ωB97X-D3(BJ) run on the transition state of the gas-phase protolysis Mo(CH2CHCH2)Cp(CO)2 + CH3OH → Mo(CH3O)Cp(CO)2 + CH3CHCH2, singlet path finished: length of the forming H–C bond = 1.35 angstrom, MBO of the forming H–C bond = 0.58
ωB97X-D3(BJ) run on gaseous TaF5(py), name: pentafluoro(pyridine)tantalum finished: shortest Ta–F bond length (central atom to ligand) = 1.863 angstrom, longest Ta–F distance from the central atom to a ligand = 1.891 angstrom, Ta-N internuclear distance = 2.296 angstrom, smallest F–Ta–F bond angle = 88 °, θ_max(F–Ta–F) = 165 °, θ_min(F–Ta–N) = 82 °
HSE06 on r²SCAN geometries run on amorphous 1:2:1 indium-gallium-zinc oxide, O atom (bonded to 1 In and 2 Ga; 2.64 Å from the defect) at interstitial H (charge +1; as a hydroxyl; nearest metals Ga at 2.4 Å, Ga at 2.4 Å, Zn at 2.4 Å, Ga at 2.7 Å and Zn at 2.8 Å) (remark: such values missed their lab check; a learned potential made the glass; the sign means little, as η is near 1) finished: C_Q(¹⁷O) = 5.41 MHz
DFT-r2SCAN run on indium-doped wurtzite AlN (8.33% of cation sites) with dopants only in alternate basal planes, Al44In4N48 periodic cell, no epitaxial constraint, relaxed lattice finished: static dielectric tensor component ε11 = ε22 at constant strain (3 ∥ c) = 8.11, ε33^S (static) = 9.47
PBE0-D3(BJ) on r²SCAN+rVV10 geometries run on TiO2 with an amorphous structure, one H2 molecule, most favorable site in one cell, center to nearest glass atom 2.49 Å before insertion, shortest contact after insertion 2.33 Å for H–O (remark: not checked against measurements; a learned potential made the glass) finished: energy of solution from the gas phase (negative if energetically favourable) = -0.02 eV
DFT-r2SCAN run on Ru5Mg2B4 (space group Pbam, No. 55), r²SCAN geometry, c < a < b setting finished: ρ₀λ product along a (constant mean free path approximation) = 31.5 ×10⁻¹⁶ Ω m², b-axis ρ₀λ figure of merit in the constant-mean-free-path approximation = 18.5 ×10⁻¹⁶ Ω m², c-axis ρ₀λ figure of merit in the constant-mean-free-path approximation = 11.4 ×10⁻¹⁶ Ω m², ρλ product (constant mean free path, from the direction-averaged conductivity) = 17.3 ×10⁻¹⁶ Ω m²
r²SCAN+rVV10 run on hydroxylated monoclinic ZrO2(-111), with 4.5 bridging OH per nm², gain peak (mostly the O-H stretch of OH bonded to two Zr; the lower in wavenumber of 2 such) in the infrared difference spectrum (after less before, reacting groups only, field normal to the surface, 20 cm-1 line width) of the step O-H* + HfCl4 → O-HfCl3* + HCl, 1.3 nm² cell (remark: such values missed their lab check in r2SCAN+rVV10; the product may have lower forms) finished: harm. freq. = 3711 1/cm
transition-state theory on HSE06-D3(BJ)//r²SCAN+rVV10 run on OH-terminated amorphous SiO2 (4.1 OH nm⁻²), reaction [CHO2]* + Hf(NMe2)4 → NMe2* + [CHO2]Hf(NMe2)3 (Hf(NMe2)4 = tetrakis(dimethylamido)hafnium) at a full inhibitor layer of HCOOH (bound by HCOOH + OH* → CHO2* + H2O; 4.1 per nm²), less one molecule per cell,, 10 Pa gas pressure, 1.45 nm² cell (remark: not checked against measurements; a higher saddle may lie on the way; one patch of a glass that a learned potential made; the slab has a lower form; with estimated vibrations) finished: log10(k/s⁻¹) from the adsorbed state at 250 °C = 2.6
DFT-r2SCAN run on amorphous 4:2:3 indium-gallium-zinc oxide, O atom (bonded to 2 In and 2 Zn; 2.68 Å from the defect) at an O vacancy (charge +2; the missing O was bonded to 2 In and 1 Ga; nearest metals In at 2.3 Å, In at 2.3 Å, Ga at 2.4 Å, Zn at 2.6 Å and Zn at 3.4 Å) (remark: such values missed their lab check; a learned potential made the glass; the sign means little, as η is near 1) finished: C_Q(¹⁷O) = -2.89 MHz, EFG tensor asymmetry = 1
optB88-vdW//rev-vdW-DF2 run on reaction RuCp2* → Ru(Cp)* + (Cp)* on Ru(0001) precovered with 10.1 H per nm², slab area 1.59 × 10⁻¹⁴ cm² per cell (remark: the same calculation in rev-vdW-DF2 missed its lab check on clean surfaces' barriers; the search may have missed a lower arrangement of the layer; DFT didn't follow the whole path) finished: ETS − EIS, with the adsorbed reactant as initial state = 1.41 eV, apparent activation energy relative to the gas-phase reactant = 0.53 eV
r²SCAN-D4/SMD//B3LYP-D4 run on the aqueous oxidation of the Si-H bond of Si(BH3⁻)(SiH3)(OH)-H (a cluster model of silicon with boron) by HO2⁻, 3 further explicit waters, etchant at 1 mol/L, multistep oxidation (remark: this method missed its lab check; the change with temperature is unreliable; continuum solvation is poor at so high a charge) finished: log10(k_Eyring/s⁻¹) per bond at 80 °C with 1 mol/L etchant = 3.4
ωB97M-V//ωB97X-D3(BJ) run on reaction La(SH)3⁺(g) → La(SH)2(g) + SH⁺(g) (remark: not checked against measurements) finished: dissociation energy D_0 = 6.13 eV
PBE0-D3(BJ) run on the gas-phase reaction InF3(C2H4) → InF3 + C2H4 (remark: this method missed its lab check) finished: DH_298 (bond dissociation enthalpy) = 71.0 kJ mol⁻¹, reaction entropy at a temperature of 298 K and a pressure of 1 bar = 110 J/(mol K)
B3LYP-D4/C-PCM with no outer waters run on Y(OH)2(H2O)5⁺ (aq), capped octahedral, singlet finished: highest ν_harm = 3839 1/cm
DFT-PBEsol run on a 4-atom Pd cluster on W(110), lowest form found, unreacted with the surface (remark: the same calculation in r2SCAN+rVV10 missed its lab check) finished: cluster binding energy per atom vs. separated adatoms on the surface (positive = bound) = 0.12 eV, ΔE for detaching one adatom to infinite separation on the surface = 0.19 eV, E_form per atom (vs. bulk metal) = -0.71 eV, Eb = (E_slab + n E_atom − E_cluster/slab)/n = 5.15 eV, fragmentation energy, N → 2 + 2 atoms, both fragments adsorbed = 0.27 eV
DFT-r2SCAN run on F_O in amorphous In-Zn oxide (In:Zn = 1:3), O site with initial bond lengths O–Zn = 1.93, 1.96, 2.19 Å and O–In = 2.17 Å (remark: a learned potential made the glass; not checked against measurements; one site in one model) finished: reaction energy ΔE for V_O (charge 0) + ½F2 → filled site (charge +1) with EF at the conduction band minimum (negative if favourable) = -5.32 eV, reaction energy ΔE for V_O (charge +2) + ½F2 → filled site (charge +1) with EF at the conduction band minimum (negative if favourable) = -4.21 eV
HSE06 on r²SCAN geometries run on heavily phosphorus-doped Si3Ge (P-4m2, doping concentration 7.5 × 10²⁰ cm⁻³, 6.25% of the Ge sublattice), non-SOC calculation, ordered alloy host at its undoped r2SCAN lattice constants, periodic neutral impurity array (remark: this method missed its lab check; the sampled k-points may miss some valleys) finished: EF − EV = 1.285 eV, electron conductivity effective mass = 0.435 m_0, ħω_p = 1.55 eV
optB88-vdW//rev-vdW-DF2 run on surface step SiFN(CH3)2(ads) → SiN(CH3)2(ads) + F(ads) on CsCl-structured RuSi(110) with mixed Ru/Si termination (remark: not checked against measurements) finished: reaction energy relative to isolated adsorbed species, without coadsorbate interactions = 0.70 eV
RPBE run on hcp Os (10-13)[1-210] symmetric tilt grain boundary (remark: not checked against measurements) finished: work of separation per unit area = 5.97 J/m²
r²SCAN + harmonic transition-state theory run on regular Si-Si bond near the SiO2/Si0.75Ge0.25(001) interface with Si0.75Ge0.25 strained to Si, 1.6 Å into the Si0.75Ge0.25 from interface 1, total charge 0, reaction: Si-Si + NH3 → Si-NH2 + H-Si (remark: one path at one site in one model; the start differs between HSE06 and r2SCAN; only H's modes are counted; no tunnelling; not checked against measurements) finished: factor by which the forward reaction is faster with hydrogen than with deuterium at 125 °C = 4.5, factor by which the forward reaction is faster with hydrogen than with deuterium at 400 °C = 2.6
ωB97X-D3(BJ) run on gaseous MoH2Cl4, name: tetrachlorodihydridomolybdenum (remark: the neutral has a lower form) finished: Hirshfeld atomic charge of Mo = 0.63 e, Hirshfeld atomic charge of each H = -0.02 e, least positive Hirshfeld partial charge among the chlorine atoms = -0.19 e, most positive Hirshfeld charge on a single Cl atom = -0.11 e
DFT-r2SCAN run on glassy Ga2O3, O atom (bonded to 3 Ga; 3.05 Å from the defect) at an O vacancy holding two H (charge +2; as one H on metal and a hydroxyl; the missing O was bonded to 3 Ga; nearest metals Ga at 1.8 Å, Ga at 1.8 Å, Ga at 2.6 Å, Ga at 3.1 Å and Ga at 3.5 Å) (remark: not checked against measurements; a learned potential made the glass; without the cell's charged background, about 0.2 eV higher per unit of positive charge; with the core hole its sign may differ) finished: initial-state ΔBE(O 1s) vs. the O mean in the defect-free film = 0.02 eV, initial-state O 1s core-level binding energy shift relative to the same atom in the defect-free structure = 0.35 eV
r²SCAN+rVV10//rev-vdW-DF2 run on surface dissociation step CNC(CH3)NC* + * → CNC(CH2)NC* + H* on Co/Si-terminated CoSi(100) (remark: the same calculation in rev-vdW-DF2 missed its lab check; the slab's lower magnetic state isn't used) finished: ETS − EIS, with the adsorbed reactant as initial state = 1.03 eV
CCSD(T)//ωB97X-D3(BJ) run on gas-phase CH2FCF3 fragmentation yielding CF3 and CH2F, parent molecule: 1,1,1,2-tetrafluoroethane (remark: not checked against measurements) finished: BDE at 0 K = 4.18 eV
DFT-r2SCAN run on L12 Ni3Ge (space group Pm-3m, No. 221), r²SCAN geometry finished: ρ₀λ product (constant mean free path approximation) = 25.4 ×10⁻¹⁶ Ω m²
DFT-r2SCAN run on amorphous 3:2:1 indium-gallium-zinc oxide, O atom (bonded to 2 In and 1 Ga; 2.84 Å from the defect) at interstitial H (charge -1; as H on metal; nearest metals Ga at 1.6 Å, In at 2.5 Å, In at 2.7 Å, Ga at 3.2 Å and Ga at 3.3 Å) (remark: such values missed their lab check; a learned potential made the glass; usually not the lowest form at this charge; includes a lasting rearrangement of the glass) finished: C_Q(¹⁷O) = 3.52 MHz, EFG tensor asymmetry = 0.28
r²SCAN+rVV10 run on Si(100)-(2×1), with one H on each dimer atom, reaction Si-H* + butanal → Si-(butanal·H)*, 1.18 nm² cell finished: dTS(H–C) of the bond formed in the reaction = 1.39 angstrom, dTS(O–Si) of the bond formed in the reaction = 2.17 angstrom, dTS(Si–H) of the bond cleaved in the reaction = 1.63 angstrom, lower bound on the magnitude of the imaginary vibrational frequency at the transition state = 465 1/cm, zero-point energy difference between the transition state and the separated reactants = 0.03 eV
ωB97X-D3(BJ) run on reactant complex of the gas-phase ligand exchange RhCp(CO)2 + AlH3 → RhH(CO)2 + AlH2Cp, in the singlet electronic state finished: S − S(separated reactants) at 298 K and 1 bar = -159.4 J/(mol K), rhodium–aluminum interatomic distance for the additional bond joining the reactants = 2.66 angstrom, Rh-Al Mayer bond order (extra bond between the reactants) = 0.33, Hirshfeld charge of the first reactant fragment = 0.39 e
HSE06 + transition-state theory with a kT/h prefactor run on a C dangling bond (backed by three Si) near the interface of Al2O3 on 4H-SiC(0001), 0.9 Å into the 4H-SiC from interface 2, the C face, (000-1), of 4H-SiC against Al2O3, total charge +1, reaction: among the atoms of C-H + H in a bond of the channel, a step that breaks C-Si, C-H and Al-H and forms C-H and C-Al (remark: one path at one site in one model; a more direct path may be much lower; the products have a lower arrangement; this method missed its lab check) finished: log10(k_rev/s⁻¹) with zero-point energy correction at 125 °C = 7.5, log10(k_rev/s⁻¹) with zero-point energy correction at 400 °C = 9.9
PBEsol (partly with r²SCAN force constants) + T-matrix and Boltzmann transport run on sapphire (alumina), aluminum-site cobalt, neutral charge state, defect density 1×10²⁰ cm⁻³ (remark: the same calculation in r2SCAN missed its lab check) finished: average phonon-defect scattering rate at 2 THz = 0.19 ns⁻¹, average phonon-defect scattering rate at 3 THz = 1.1 ns⁻¹, average phonon-defect scattering rate at 4 THz = 3.8 ns⁻¹, average phonon-defect scattering rate at 6 THz = 26 ns⁻¹, average phonon-defect scattering rate at 8 THz = 33 ns⁻¹, average phonon-defect scattering rate at 12 THz = 57 ns⁻¹
optB88-vdW//rev-vdW-DF2 run on *AlH(CH3)2F → *AlH(CH3)F + *CH3 on the Al-terminated (110) facet of Al3Ti (remark: the same calculation in rev-vdW-DF2 missed its lab check) finished: ETS − EIS, with the adsorbed reactant as initial state = 0.35 eV
HSE06 on r²SCAN geometries run on glassy InGaZnO4, O atom (bonded to 2 In and 1 Ga at 1.88 to 2.27 Å), defect-free, melt-quenched sample 6 (remark: such values missed their lab check; a learned potential made the glass) finished: C_Q(¹⁷O) = 5.60 MHz